Computed values

Task: estimate the HSE06 result for interstitial N near the interface of amorphous HfO2 on amorphous InGaZn4O7 (0.6 Å into the amorphous HfO2 from interface 2, bonded to 3 O at charge +5, bonded to 1 Hf + 1 In + 1 O + 1 Zn at charge -1) (remark: one site in one model).
Answer: net spin moment, q = 0 1 μB, shortest bond distance from the N atom, to a neighbouring O, charge state 0 1.319 Å, intrinsic atomic orbital charge, N atom, q = 0 -0.56 e and largest Hirshfeld atomic magnetic moment, on O, in charge state 0 0.41 μB

Q: What does RPBE-D3(0) on r²SCAN+rVV10 geometries give for one N atom on suspended graphene with a hexagonal hexavacancy whose 6 edge carbons are substituted with O (saddle-point configuration for penetration) (remark: bonds of the sheet break open; the spin state depends on the k-mesh)?
A: The total spin moment Ms is 0.00 μB.

Q: What does HSE06 give for interstitial Fe near the interface of Si4O5N2 on Si(001) (0.2 Å into the Si from interface 2, bonded to 1 N + 4 Si at charge +2, bonded to 1 N + 5 Si at charge -1) (remark: one site in one model)?
A: The net spin moment, q = +1 is 3 μB, the shortest bond distance from the Fe atom, to a neighbouring H, charge state +1 is 1.742 Å, the intrinsic atomic orbital charge, Fe atom, q = +1 is 0.76 e and the largest Hirshfeld atomic magnetic moment, on Fe, in charge state +1 is 2.73 μB.

Q: What does HSE06 give for H_i near the interfaces of the HfO2/SiO2/Si(001) stack (a-HfO2, 2.0 Å from interface 3 = 2nd SiO2/HfO2 interface, bonds to 1 O (charge +1) or 2 Hf (charge -1)) (remark: one site in one model)?
A: The net spin moment, q = +1 is 0.00 μB, the shortest bond distance from the H atom, to a neighbouring O, charge state +1 is 1.000 Å and the intrinsic atomic orbital charge, H atom, q = +1 is 0.36 e.

Task: estimate the HSE06 result for Ga on Hf's site near the interface of amorphous HfO2 on amorphous In3GaZn2O8 (5.8 Å into the amorphous HfO2 from interface 1, at a site bonded to 6 O) (remark: one site in one model).
Answer: net spin moment, q = +1 0.00 μB, shortest bond distance from the Ga atom, to a neighbouring O, charge state +1 1.907 Å and intrinsic atomic orbital charge, Ga atom, q = +1 1.05 e

Q: What does HSE06 give for an As-vacancy defect near the interface of pseudomorphically strained Al0.25Ga0.75As on GaAs(001) (5.0 Å from interface 1 on the Al0.25Ga0.75As side, at a site with 1 Al and 3 Ga nearest neighbours) (remark: one site in one model)?
A: The net spin moment, q = 0 is 1 μB, the shortest Al–Ga separation across the vacancy, charge state 0 is 2.95 Å and the largest Hirshfeld atomic magnetic moment, on Ga, in charge state 0 is 0.27 μB.

Task: estimate the HSE06 result for an O vacancy with added H near the interface of amorphous SiO2 on amorphous InGaZnO4 (0.1 Å into the amorphous SiO2 from interface 2) (remark: one site in one model; the passivant doesn't stay bonded at the defect; its depth differs with its charge).
Answer: net spin moment, q = +2 1 μB, shortest bond distance from the H atom, to a neighbouring O, charge state +2 0.998 Å, intrinsic atomic orbital charge, H atom, q = +2 0.36 e and largest Hirshfeld atomic magnetic moment, on In, in charge state +2 0.48 μB

Task: estimate the HSE06 result for an O vacancy with added H near the interface of monoclinic HfO2(001) on amorphous SiO2 (at a depth of 6.2 Å in amorphous SiO2 from interface 1) (remark: one site in one model; the passivant doesn't stay bonded at the defect).
Answer: net spin moment, q = +2 1 μB, shortest bond distance from the H atom, to a neighbouring O, charge state +2 1.024 Å, intrinsic atomic orbital charge, H atom, q = +2 0.32 e and largest Hirshfeld atomic magnetic moment, on Si, in charge state +2 0.47 μB

Task: estimate the HSE06 result for H interstitial near the amorphous HfO2/amorphous Al2O3 interface (z = 1.0 Å into a-Al2O3 (z = 0 at interface 1), nearest bonded atoms 1 O at q = +1, 1 Al and 1 Hf at q = -1) (remark: one site in one model; the H stays a proton, with its electrons on the stack's own atoms).
Answer: net spin moment, q = 0 1 μB, shortest bond distance from the H atom, to a neighbouring O, charge state 0 0.998 Å, intrinsic atomic orbital charge, H atom, q = 0 0.37 e and largest Hirshfeld atomic magnetic moment, on Hf, in charge state 0 0.35 μB

Task: estimate the HSE06 result for As_In defect near the interface between HfO2 and In-terminated InAs(001) (HfO2 on the lower cation-terminated (001) side of InAs, interface 2, site 0.9 Å into the InAs with a coordination shell of 2 As and 2 O) (remark: one site in one model).
Answer: net spin moment, q = 0 0.00 μB, shortest bond distance from the As atom, to a neighbouring O, charge state 0 1.762 Å and intrinsic atomic orbital charge, As atom, q = 0 0.61 e

Task: estimate the HSE06 result for a Ga vacancy near the SiO2/GaN(1-100) interface (6.2 Å from interface 2 on the GaN side, site with 4 N neighbors) (remark: one site in one model).
Answer: net spin moment, q = -2 1 μB, shortest N–N internuclear distance across the vacancy with defect charge q = -2 3.42 Å and largest Hirshfeld atomic magnetic moment, on N, in charge state -2 0.74 μB

Task: estimate the HSE06 result for P on Si's site with added H near the interface of HfO2 on Si(001) (0.4 Å into the Si from interface 1, the upper (001) face of Si against HfO2) (remark: one site in one model).
Answer: net spin moment, q = -2 0.00 μB

Q: What does HSE06 give for C on Si's site near the interface of SiO2 on Si(001) (model 3) (1.4 Å into the amorphous SiO2 from interface 2, at a site bonded to 4 O) (remark: one site in one model)?
A: The net spin moment, q = -1 is 1 μB, the shortest bond distance from the C atom, to a neighbouring O, charge state -1 is 1.332 Å, the intrinsic atomic orbital charge, C atom, q = -1 is 0.08 e and the largest Hirshfeld atomic magnetic moment, on C, in charge state -1 is 0.52 μB.

Q: What does HSE06 give for B at the C site with added H near the interface between SiO2 and 4H-SiC(11-20) (depth 2.2 Å in 4H-SiC, interface 1) (remark: one site in one model; the passivant doesn't stay bonded at the defect)?
A: The net spin moment, q = -2 is 0.00 μB.

Q: What does HSE06 give for O interstitial near the amorphous Al2O3/amorphous InGa3Zn2O8 interface (z = 6.9 Å into a-InGa3Zn2O8 (z = 0 at interface 2), nearest bonded atoms 2 O at q = +2, 1 Ga and 2 In at q = -2) (remark: one site in one model)?
A: The net spin moment, q = 0 is 0.00 μB, the d_min of the O atom (bond to O, q = 0) is 1.437 Å and the intrinsic atomic orbital charge, O atom, q = 0 is -0.42 e.

Q: What does HSE06 give for N-on-O substitutional defect near the amorphous Al2O3/amorphous InGaZnO4 heterointerface (3-coordinated site (all Al) in amorphous Al2O3, 5.2 Å away from interface 2) (remark: one site in one model)?
A: The net spin moment, q = +2 is 1 μB, the shortest bond distance from the N atom, to a neighbouring O, charge state +2 is 1.361 Å, the intrinsic atomic orbital charge, N atom, q = +2 is -0.34 e and the largest Hirshfeld atomic magnetic moment, on N, in charge state +2 is 0.61 μB.